* CdBa2As2 (Cmc21), p-type transport: r²SCAN+SOC (remark: The undoped crystal's own electrons and holes change the coefficient by 10 μV/K or more up to 10¹⁸ per cm³ at 900 K, and the second set's often at heavier doping and lower temperature too. Those values hang on the gap, and on giving electrons and holes the same relaxation time. r2SCAN usually makes a gap too narrow. HSE06 gives these bands a gap of 1.03 eV) Seebeck coefficient at 300 K (doping 1e+18 per cm³) 407 μV/K, Seebeck coefficient at 300 K (doping 1e+19 per cm³) 221 μV/K, Seebeck coefficient at 300 K (doping 1e+20 per cm³) 93 μV/K, Seebeck coefficient at 300 K (doping 1e+21 per cm³) 37 μV/K
* Hf2Mn (Fd-3m): r2SCAN rms displacement along one axis at 298 K (Hf) 0.072 Å, rms displacement along one axis at 298 K (Mn) 0.077 Å
* BiRhTiO6 (P312): r2SCAN mean phonon frequency (Bi) 117 cm-1, mean phonon frequency (Rh) 246 cm-1, mean phonon frequency (Ti) 239 cm-1, mean phonon frequency (O) 412 cm-1
* Nb2MgO4 (Pbcm): r²SCAN+SOC undoped Seebeck coefficient with scattering by density of states (900 K) 764 μV/K